Computed values

At the DFT-r2SCAN level, YPtGe2 (space group Cmcm) shows an yttrium electric field gradient (V_zz) of 3.43 ×10²¹ V/m² and an asymmetry parameter η of the Y EFG tensor of 0.16. At the r2SCAN+U level, ScV2O4 (space group I41/amd) shows an absorptive part of the interband relative permittivity at 3 eV of 1.8 and an absorptive part of the interband relative permittivity at 5 eV of 1.0. At the r2SCAN+rVV10 level, C17H11NO (space group P-1) shows a carbon 2p occupation number per atom of 2.7, an occupied C 2p band center relative to the valence band maximum of -5.19 eV, a hydrogen 1s occupation number per atom of 0.7, an occupied H 1s band center relative to the valence band maximum of -6.32 eV, an oxygen 2p occupation number per atom of 3.9 and an occupied O 2p band center relative to the valence band maximum of -6.05 eV. At the r2SCAN+rVV10 level, RbEu2I5 (space group P21/c) shows an electron m* (∥ b) of 1.2 mₑ, an electron mass 13° off the a-axis of 1.7 mₑ and an electron mass 13° off the ab-plane normal of 1.7 mₑ. According to DFT-r2SCAN, NbCrGaC (space group P-3m1) has an abs(C_Q) for Cr of 3.61 MHz, a highest nuclear quadrupole resonance frequency of chromium of 1.81 MHz, a gallium electric field gradient (V_zz) of -14.3 ×10²¹ V/m², an asymmetry parameter η of the Ga EFG tensor of 0.00, an abs(C_Q) for Ga of 59.1 MHz and a highest nuclear quadrupole resonance frequency of gallium of 29.5 MHz. At the DFT-r2SCAN level, Zr2Nb3W (space group R-3m) shows a mean Bader effective charge Q_B of Zr of 1.24 e, a mean Bader effective charge Q_B of Nb of -0.30 e and a mean Bader effective charge Q_B of W of -1.58 e. According to DFT-r2SCAN, Y4PtAg3 (space group Pmm2) has an unscreened Drude plasma energy of 3.57 eV, a lowest of the three principal unscreened plasma energies of 2.76 eV, a position of the lowest plasmon resonance of 11.67 eV, a plasmonic quality factor −ε_1/ε_2 at 633 nm of 0.88, a solar absorptance of an opaque sample of 38 % and a VLT (10 nm film) of 43 %. At the DFT-r2SCAN level, Mn6FeRu (space group Cmmm) shows a Fe magnetic moment of 2.64 Bohr magnetons and a Ru magnetic moment of 0.33 Bohr magnetons. According to DFT-r2SCAN, Nb5Cu4Si4 (space group I4/m) has a Nb 4d PDOS at E_F (states/eV/Nb atom) of 0.52, a Cu 3d PDOS at E_F (states/eV/Cu atom) of 0.078 and a Si 3p PDOS at E_F (states/eV/Si atom) of 0.099. At the r2SCAN shifted to the HSE06 gap with spin–orbit coupling level, Rb2K2ZnBi2 (space group R-3m) shows a calculated offset of the absorption onset above the band gap of 0.61 eV, an absorption threshold for vertical transitions at α = 10 μm⁻¹ of 1.77 eV, a direct absorption coefficient at 589 nm of 19 per μm and a photovoltaic efficiency limit of a 0.5 μm film from direct optical transitions of 13.9 %. According to r2SCAN+rVV10, Ba5Bi4 (space group Cmce) has a c-axis electron effective mass of 0.84 mₑ, an electron m* (∥ b) of 1.3 mₑ and an electron mass parallel to the a-axis of 2.7 mₑ. According to r2SCAN+U, Ca6MoO8 (space group I4/mmm) has a Néel temperature T_N of 8.0 K, a T_MFA of 11 K, a Weiss temperature of -13 K, a spin-wave bandwidth of 3.1 meV, a largest spin-wave velocity of 2.2 km/s and a min. magnon speed of 1.4 km/s. According to r2SCAN+rVV10 shifted to the HSE06 gap, CaAg2SiTe4 (space group I-42m) has a calculated offset of the absorption onset above the band gap of 0.22 eV, an absorption threshold for vertical transitions at α = 10 μm⁻¹ of 2.48 eV, a direct absorption coefficient at 589 nm of 0.72 per μm and a photovoltaic efficiency limit of a 0.5 μm film from direct optical transitions of 18.3 %. At the DFT-r2SCAN level, Zr5Sb3Se (space group P63/mcm) shows a plasma frequency ω_p of 3.02 eV, a root-mean-square Fermi velocity of 3.45 ×10⁵ m/s, a ρ_0 × λ of 20.3 ×10⁻¹⁶ Ω m², a minimum plasma frequency of 2.68 eV, a max. plasma freq. of 3.61 eV and a product of bulk resistivity and mean free path (ρ_0λ) along the optimal axis of 14.3 ×10⁻¹⁶ Ω m². According to DFT-r2SCAN, Ta6FeSn2 (space group P-62m) has a heat of formation of 0.01 eV per atom. According to DFT-r2SCAN, Zr6TaIr5 (space group Cmmm) has a mean Bader effective charge Q_B of Zr of 1.58 e, a mean Bader effective charge Q_B of Ta of -0.46 e and a mean Bader effective charge Q_B of Ir of -1.80 e.